MoRuSi$_4$C$_6$ (P3m1) was studied in PBEsol, where its mean density of states in a window of roughly ±0.4 eV centred on E$_F$ equals 0.299 states/eV per atom, its G$_H$ equals 107.9 GPa, its VRH-averaged elastic modulus E equals 278.4 GPa, its second-order elastic constant C$_{11}$ equals 363.2 GPa, its second-order elastic constant C$_{12}$ equals 133.2 GPa and its second-order elastic constant C$_{13}$ equals 140.4 GPa.

Within optB88-vdW, Ca2RuPt3 (R-3m) is found to have a mean density of states in a window of roughly ±0.4 eV centred on E$_F$ of 0.792 states/eV per atom.